{"compound": "Ge2Sb2Se2Te3", "space_group": "Cm, no. 8", "method": "MACE-MPA-0 (machine-learned potential)", "lowest zone-centre optic mode frequency (negative when imaginary) [cm⁻¹]": -99.11}
{"compound": "AgSbI4", "space_group": "P3m1, no. 156", "method": "LDA", "remark": "doubtful", "mean density of states in a window of roughly ±0.2 eV centred on EF [states/eV per atom]": 0.183}
{"compound": "ordered Ge0.25Si0.75O2", "space_group": "P3m1, no. 156", "method": "PBEsol", "V/N [Å³ per atom]": 18.0}
{"compound": "NbC", "space_group": "Fm-3m, no. 225", "system": "at the lattice parameters of VC", "method": "r²SCAN", "remark": "without LO-TO splitting", "highest optical phonon frequency at Γ [cm⁻¹]": 763}